Computed values

Task: estimate the scalar-relativistic PBE0 result for the phosphorus–scandium neutral-atom pair in isolation (lowest-energy electronic solution found, head-on encounter, energy as ECM) (remark: not checked against measurements).
Answer: minimum approach distance at an energy of 1000 eV 0.4437 Å and minimum approach distance at an energy of 3000 eV 0.2878 Å

Q: What does HSE06 ΔSCF on r2SCAN+rVV10 geometries give for a surface Al atom (bonded to 3 O, and to S of the adsorbate; 0.3 Å above the adsorbate-free surface's top heavy atom) beside intact adsorbed MeSH on bare α-Al2O3(0001) (coverage 0.73 per nm²) (remark: its lab check passed, but had no case like this)?
A: The Al 2p3/2 chemical shift referenced to the substrate's own Al 2p3/2 line is -0.21 eV.

Q: What does DFT (r2SCAN) give for a Ga atom (bonded to 4 O; 3.48 Å from the defect) at an O vacancy holding two H (charge +2; as one H on metal and a hydroxyl; the missing O was bonded to 1 In, 1 Ga and 2 Zn; nearest metals Zn at 1.7 Å, Ga at 2.0 Å, Zn at 2.1 Å, In at 3.0 Å and Ga at 3.4 Å) in amorphous In-Ga-Zn oxide (In:Ga:Zn = 3:1:2) (remark: such values missed their lab check; a learned potential made the glass; includes a lasting rearrangement of the glass)?
A: The ⁷¹Ga quadrupolar coupling constant C_Q is 23.1 MHz and the EFG tensor asymmetry is 0.31.

Q: What does r2SCAN with semicore states give for an O atom (bonded to 1 In and 2 Ga at 1.87 to 2.15 Å) in amorphous InGaZnO_x (In/Ga/Zn molar ratio 1/4/1) (melt-quench model no. 2, without defects) (remark: such values missed their lab check; a learned potential made the glass)?
A: The oxygen-17 quadrupolar coupling C_Q is 5.52 MHz.

Q: What does r2SCAN+rVV10 give for monoclinic (P21/c) HfO2 with Sr on 3.12% of the cation sites and compensating vacancies on 1.56% of the O sites (clamped to the polar phase's (001) plane at -1% biaxial strain, in its own lowest orientation, one quasi-random Hf31SrO63 cell)?
A: The ECN of Sr is 5.6, the mean interatomic distance from Sr to its bonded neighbors is 2.384 Å, the ECN of Hf is 6.6, the mean interatomic distance from Hf to its bonded neighbors is 2.114 Å, the ECN of O is 3.4 and the mean interatomic distance from O to its bonded neighbors is 2.116 Å.

Q: What does r2SCAN on r2SCAN+rVV10 geometries give for the reaction Si-O + H2 → Si-H + H-O of one molecule with one Si-O bond in FSG (SiOF) with 7 at.% F (modeled as Si36F8O68) (attack on Si bonded to 4 O, cleaving one typical 1.62 Å bond to O that bridges 2 Si at 128°) (remark: barely checked against measurements; the glass is a bond-switching model; probably about 0.2 eV too low, to judge by coupled cluster on molecules; a higher saddle may lie on the way)?
A: The energy of the activated complex relative to the free gas and the bare glass is 2.79 eV and the Ea (from the molecule's lowest state next to the bond) is 2.84 eV.

Task: estimate the RPBE ΔSCF on r2SCAN+rVV10 geometries result for an N atom (in NO; bonded to O, and to 3 Cu of the surface) of reacted FNO (split into F (on Cu) and NO (on Cu)) on bare Cu(111) (coverage 1.14 per nm²) (remark: not checked against measurements; other products may be lower).
Answer: nitrogen 1s binding energy plus the work function of the adsorbate-free surface, relative to the 1s binding energy of nitrogen bonded to oxygen and fluorine in FNO vapor -8.72 eV

Task: estimate the r2SCAN+rVV10//rev-vdW-DF2 result for the (111) facet of NiSi, Ni/Si-terminated, with adsorbed CH3C (supercell area of 1.16 nm²) (remark: not checked against measurements; may be too high, as it was run without spin).
Answer: average formation energy per adsorbed species at 0.9 per square nanometre, relative to CH4 and H2 in the gas phase 1.65 eV, average formation energy per adsorbed species at 3.5 per square nanometre, relative to CH4 and H2 in the gas phase 1.80 eV and average formation energy per adsorbed species at 5.2 per square nanometre, relative to CH4 and H2 in the gas phase 1.81 eV

Q: What does DFT (r2SCAN) give for an O atom (bonded to 2 In and 2 Zn; 3.91 Å from the defect) at an O vacancy holding one H (charge -1; as H on metal; the missing O was bonded to 1 In and 3 Zn; nearest metals Zn at 1.5 Å, Zn at 1.7 Å, Zn at 1.8 Å, Zn at 2.6 Å and Zn at 2.9 Å) in a-InZnO (In:Zn = 1:3) (remark: not checked against measurements; a learned potential made the glass; metals trap two of the electrons, and in HSE06 such forms are almost never as stable as charge +1; without the cell's charged background, about 0.2 eV higher per unit of positive charge; with the core hole its sign may differ)?
A: The O 1s BE shift (initial state only) vs. mean O BE of the defect-free film is -0.39 eV and the initial-state ΔBE(O 1s) vs. the same atom without the defect is -0.32 eV.

Q: What does PBEsol + Kubo-Greenwood give for amorphous Ru54Ta36N10 (melt-quenched, atoms at rest) (remark: the same calculation in r2SCAN missed its lab check on glasses; a learned potential made the glass)?
A: The electrical resistivity in the T → 0 limit is 151 μΩ cm.

Q: What does RPBE//rev-vdW-DF2 give for Cu(hfac)(vtms) adsorbed on Al-terminated θ-CuAl2(001) precovered with 21.9 Cu per nm² (1.83 nm² cell, hfac: hexafluoroacetylacetonate, vtms: vinyltrimethylsilane, SiC5H12) (remark: the same calculation in rev-vdW-DF2 missed its lab check on clean surfaces; the surface itself rearranges; the layer rearranges into a lower form than its reference; it may split as it lands; the layer is metastable)?
A: The adsorption energy, with more negative values meaning stronger binding is 0.24 eV.

Q: What does r2SCAN-D4//ωB97X-D3(BJ) give for the gas-phase oxidative addition Pt(CH3)2(cod) + SiH4 → PtH(SiH3)(CH3)2(cod) (cod: 1,5-cyclooctadiene) (remark: the same calculation in ωB97M-V missed its lab check on activation energies)?
A: The enthalpy barrier at 298 K with respect to the free reactants on the singlet potential energy surface is 57.0 kJ/mol.

Task: estimate the DFT (PBEsol) result for tetragonal (P42/nmc) HfO2:Sc with Sc at a cation-site fraction of 12.5% and compensating V_O at an O-site fraction of 3.12% (epitaxially strained to the (111) plane of the polar phase at 0% biaxial strain, in its own lowest-energy orientation, single Hf28Sc4O62 SQS) (remark: not checked against measurements; the tetragonal cell is distorted, and is tetragonal only on average).
Answer: average high-frequency dielectric constant ε∞ 5.07

Q: What does rev-vdW-DF2 give for Sn adatom on a free-standing 1H-TaS2 monolayer with a V_S2 column vacancy (top and bottom S of the same column missing) (remark: not checked against measurements)?
A: The activation energy for penetration of the sheet from the site where it lands is 2.15 eV.

Task: estimate the r2SCAN-D4//PBE0-D3(BJ) result for the gas-phase reaction TeBr2 + NH3 → TeBr(NH2) + HBr (remark: not checked against measurements; the barrier from the reactants' complex may be much higher).
Answer: enthalpy of activation at 298 K (one step, relative to separated reactants) 92.5 kJ/mol

Task: estimate the r2SCAN+rVV10 result for an isolated slab with 6 metal-atom layers built from bulk ferroelectric Pca21 HfO2 in the (010) orientation (c-axis polarization, 3 H2O added to each side of the slab, in-plane cell area 26 Å²) (remark: not checked against measurements; some molecules are loosely bound and turn easily; sensitive to the arrangement of H).
Answer: mean cation–O bond length for 4-coordinate O on the higher-vacuum-level side 2.16 Å, mean Bader charge on O atoms coordinated to 4 cations on the higher-vacuum-level face -1.33 e, average bond distance d_avg on the higher-vacuum-level face for OH coordinated by 1 cation 2.02 Å, average OH Bader charge on the termination with the higher vacuum level (species bound to 1 cation) -0.66 e, average bond length of OH bonded to 2 cations on the surface with the higher vacuum level 2.14 Å and average Bader charge of OH bonded to 2 cations on the surface with the higher vacuum level -0.68 e

Q: What does ωB97X-D3(BJ) give for gaseous WF5(OSiMe3)⁻ (doublet, anion of: pentafluoro(trimethylsiloxo)tungsten)?
A: The min. W-F distance (centre to ligand) is 1.882 Å, the longest center-to-ligand W–F distance is 1.949 Å, the internuclear separation R(W–O) is 1.874 Å, the minimum bond angle θ(F–W–F) is 88 °, the maximum F-W-F angle is 179 ° and the minimum F-W-O angle is 88 °.

Task: estimate the scalar-relativistic ωB97M-V result for the helium–gallium neutral-atom pair in isolation (lowest-energy electronic solution found, head-on encounter, energy as ECM) (remark: not checked against measurements).
Answer: minimum approach distance at an energy of 1 eV 1.726 Å, minimum approach distance at an energy of 3 eV 1.385 Å, minimum approach distance at an energy of 10 eV 1.065 Å, minimum approach distance at an energy of 30 eV 0.818 Å, minimum approach distance at an energy of 100 eV 0.569 Å and minimum approach distance at an energy of 300 eV 0.3751 Å

Q: What does r2SCAN+rVV10 give for one Ni atom on substrate-free monolayer 1H-MoTe2 with one vacant Mo site (at its final position after adsorption)?
A: The QTAIM charge of Ni is 0.06 e and the d_min(Ni–Te) is 2.49 Å.

Q: What does ωB97M-V//r2SCAN+rVV10 give for MeSO3H adsorbed on dried amorphous SiO2, with strained, exposed Si and 1.4 free OH per nm² (molecular adsorption, coverage 0.69 nm⁻²) (remark: the same calculation in r2SCAN+rVV10 missed its lab check; one small patch, and a learned potential made the glass; the surface is metastable, as it has a lower form; at best metastable, as a reacted form is lower in r2SCAN+rVV10)?
A: The Ead (negative values indicate attraction to the surface) is -1.33 eV.

Task: estimate the r2SCAN+rVV10 result for Y-substituted Ga0.75Sc0.25N in the zinc blende structure, with an Y cation site fraction of 12.5% (fully relaxed Ga30Sc12Y6N48 supercell, one special quasi-random structure).
Answer: cell volume per cation 25.56 Å3

Task: estimate the DFT (r2SCAN) result for polar orthorhombic (Pca21) ZrO2 with Ga on 6.25% of the cation sites and Nb on 6.25% of the cation sites (stress-free, one quasi-random Zr28Ga2Nb2O64 cell) (remark: not checked against measurements).
Answer: unit-cell dimension a 5.296 Å, unit-cell dimension along the b axis 5.042 Å and lattice parameter c 5.077 Å

Q: What does r2SCAN on HSE06 geometries give for a vacancy of O next to a vacancy of O in hexagonal La2O3 (space group P-3m1) (charge -3, spin 3/2, on the O site with 4 La at a mean 2.39 Å and the O site with 4 La at a mean 2.39 Å, about C2h symmetry, nucleus: O with 4 La at 2.35 to 2.45 Å, 4.59 Å from the atom with the most spin, mean of 2 alike) (remark: the ground state is unsure; the sign means little, as η is near 1)?
A: The ¹⁷O CQ is -0.61 MHz.

Q: What does harmonic transition-state theory on r2SCAN+rVV10//rev-vdW-DF2 give for *H2O + *F → *HF + *OH on W(110) (remark: the same calculation in rev-vdW-DF2 missed its lab check on barriers; a lower minimum lies just before the saddle)?
A: The 200 °C forward rate constant per site at unit coverages, log10(k/s⁻¹) is 8.3, the 300 °C forward rate constant per site at unit coverages, log10(k/s⁻¹) is 9.0 and the 400 °C forward rate constant per site at unit coverages, log10(k/s⁻¹) is 9.6.

Task: estimate the binary-encounter-Bethe (BEB) theory on Hartree-Fock orbitals with an ωB97M-V threshold result for gaseous 1,4-C6H4(NH2)2 (name: 1,4-diaminobenzene) (remark: not checked against measurements).
Answer: electron-impact ionisation rate coefficient for Maxwellian electrons at kT = 2 eV 1.1e-15 m³/s, electron-impact ionisation rate coefficient for Maxwellian electrons at kT = 3 eV 5.7e-15 m³/s, electron-impact ionisation rate coefficient for Maxwellian electrons at kT = 5 eV 2.8e-14 m³/s and electron-impact ionisation rate coefficient for Maxwellian electrons at kT = 10 eV 1.3e-13 m³/s

Q: What does r2SCAN+rVV10 with its own Born charges and ε∞ give for SrGeO3 crystallized in a perovskite lattice (stress-free, space group Pm-3m, pseudocubic axes a ≤ b ≤ c, single domain at 0 K and fixed strain) (remark: its symmetry isn't settled; the gap is narrow, which makes responses unsure)?
A: The static relative permittivity along the a axis is 19.5, the b-axis static k value is 19.5 and the static permittivity parallel to the c axis is 19.3.

Q: What does DD-PBE0 give for F occupying the oxygen site in amorphous 4:1:1 In-Ga-Zn oxide (O site originally coordinated by Ga (2.07 Å) and three In (2.18, 2.19, 2.20 Å), EF at the CBM, referenced to ½F2 and ½O2) (remark: a learned potential made the glass; not checked against measurements; one site in one model)?
A: The formation energy in charge state +1 is -1.26 eV and the formation energy in charge state -1 is 1.64 eV.

Task: estimate the CCSD(T)//ωB97X-D3(BJ) result for the gas-phase dissociation Ti(NH2)2(NMe2) → Ti(NH2)2 + NMe2 (remark: not checked against measurements).
Answer: bond cleavage energy at 0 K 3.86 eV

Task: estimate the r2SCAN+rVV10 result for the reaction MeSH → SMe* + H* (by S-H scission, with the H going to the surface's N; MeSH = methanethiol) on bare TiN(100) (1.16 nm² cell).
Answer: d(H–N) of the new bond in the product 1.05 Å

Task: estimate the ωB97M-V/SMD//B3LYP-D4 with no outer waters result for aqueous-phase [VO2(C2H3O2)(OH)]− (tetrahedral, singlet, ligand bound by 1 carboxyl O; ligand, in any protonation state: acetate).
Answer: IAO charge on V 1.42 e, intrinsic atomic orbital charge on the acetate ligand -0.59 e, average oxo ligand charge (IAO) -0.70 e, IAO partial charge of the OH ligand -0.43 e and maximum hydrogen IAO charge 0.411 e

Task: estimate the scalar-relativistic MP2 result for the hafnium–gold neutral-atom pair in isolation (vs. Ecm, classical scattering on the repulsive part of V(r), lowest state found) (remark: not checked against measurements; less sure, as one determinant describes the pair poorly).
Answer: transport cross-section σtr at E = 100 eV 5.35 Å² and transport cross-section σtr at E = 300 eV 3.60 Å²

Q: What does r2SCAN+rVV10//rev-vdW-DF2 give for adsorbed layer of Cl atoms on Al/Ru-terminated RuAl(110) (supercell area of 1.01 nm²) (remark: not checked against measurements; the slab's lower magnetic state isn't used)?
A: The mean reaction energy per adsorbate for forming the adlayer from Cl2(g), at 10.9 nm⁻² is -2.05 eV and the mean reaction energy per adsorbate for forming the adlayer from Cl2(g), at 11.8 nm⁻² is -1.89 eV.